Calculations on Ca<sub>3</sub>LuNP<sub>2</sub> in Immm with r2SCAN meta-GGA yield a m<sub>e</sub>* of 0.26 mₑ.
With CHGNet 0.3.0 (machine-learned potential), we obtain for tetragonal perovskite barium titanate (under uniaxial strain of +2.4% in the [110] direction, other dimensions fixed) a strain energy E<sub>s</sub> of 6.470 meV per atom and an axial stress under uniaxial loading (tensile positive) of 6.168 GPa.
With HSE06 hybrid DFT, we obtain for NpAu<sub>2</sub>Ge<sub>2</sub> in I4/mmm (remark: not the ground state) a magnetization M of 0.82 μB/atom.
Calculations on VNiSi in Pnma (+2.4% uniaxial strain along [001], other dimensions held) with DFT (PBEsol) yield a density of states N(E) averaged over approximately E<sub>F</sub> ± 0.4 eV of 0.813 states/eV per atom, a strain energy E<sub>s</sub> of 6.978 meV per atom and an axial stress under uniaxial loading (tensile positive) of 7.748 GPa.
Calculations on Ti<sub>3</sub>CoBi in P2<sub>1</sub>/m with DFT-LDA yield a density of states N(E) averaged over approximately E<sub>F</sub> ± 0.2 eV of 1.079 states/eV per atom.
Calculations on RaSr2Pb6As6 in P-31m with MS0 yield a m<sub>e</sub>* of 0.33 mₑ.
With HSE06+BSE, we obtain for Ca<sub>3</sub>V<sub>2</sub>O<sub>8</sub> (calcium orthovanadate) in C2/m an E<sub>b</sub> (lowest direct exciton) of 1.812 eV, an E<sub>X</sub> (lowest bright state) of 3.964 eV and a n(589 nm) with excitonic effects of 2.029. Measurements on Ca3V2O8 (R3c) find a refractive index of 1.89 (single crystal).
Calculations on ordered MgSi<sub>0.5</sub>Ge<sub>0.5</sub>O<sub>3</sub> in P1 with DFT (PBEsol) (remark: doubtful: it relaxed to a cell whose proportions differ from the given one's by over 8%) yield a computed direct gap E<sub>g</sub>,dir of 0.655 eV.
With DFT (PBEsol), we obtain for Pd2Pb in P63/mmc a density of states N(E) averaged over approximately E<sub>F</sub> ± 0.2 eV of 0.478 states/eV per atom.
With HSE06 hybrid DFT, we obtain for NiPdAuZn<sub>3</sub> in I4/mmm a volume per atom of 13.9 Å^3/atom.
Calculations on Pd<sub>5</sub>ZnBi in P4/mmm (ε<sub>biax</sub> = +2% in the (001) plane) with PET-MAD-S 1.6 (machine-learned potential) yield a strain energy E<sub>s</sub> of 3.384 meV per atom and an average in-plane stress (tensile positive) of 1.486 GPa.
With r2SCAN meta-GGA, we obtain for Sr2As2O2S3 in C2/m a density of 4.099 g cm⁻³, a mean nearest-neighbour (NN) spacing of 2.201 Å, an a-axis lattice constant of 12.91 Å, a lattice parameter b of 3.785 Å, a c-axis lattice parameter of 9.324 Å and a lattice parameter β (conventional cell) of 126.3 degrees.
Calculations on Fe<sub>2</sub>CoNi<sub>8</sub> in C2/m with SevenNet-l3i5 (machine-learned potential) yield a Voigt–Reuss–Hill shear modulus of 77.29 GPa, a Hill-averaged Young's modulus of 201.2 GPa, a Poisson's ratio ν<sub>H</sub> in the Hill approximation of 0.301, a longitudinal wave velocity of the polycrystalline aggregate of 5.533 km/s, a polycrystalline shear wave velocity of 2.950 km/s and a Debye temperature from elastic constants of 442.8 K.
Calculations on wurtzite lithium bromide in P6<sub>3</sub>mc (at 3 GPa) with DFT (PBEsol) yield a lowest ω<sub>opt</sub>(Γ) (< 0 if imaginary) of 36.08 cm-1, a direction-averaged optical dielectric constant of 3.007, a static refractive index n(0) averaged over directions of 1.734 and a signed birefringence (n<sub>ε</sub> − n<sub>ω</sub>) of 0.017. In experiments on LiBr (Fm-3m) at ambient pressure, the electronic permittivity is 3.22 (low temperature). In experiments on LiBr (NaCl type, Fm-3m) at ambient pressure, the refractive index is 1.784 (at 589 nm, 291 K).
Calculations on Cd<sub>2</sub>WVN<sub>4</sub> in P-6m2 (at the lattice parameters of Cd<sub>2</sub>WMoN<sub>4</sub>) with DFT-LDA yield a density of states N(E) averaged over approximately E<sub>F</sub> ± 0.2 eV of 0.368 states/eV per atom, a spin polarisation in the vicinity of the Fermi level of -36.18 % and a highest spin magnetic moment among all atomic sites of 0.300 Bohr magnetons.
Calculations on Au<sub>9</sub>Zn<sub>2</sub>Cu in Cmmm with SevenNet-l3i5 (machine-learned potential) yield a heat of formation of -0.10 eV/atom.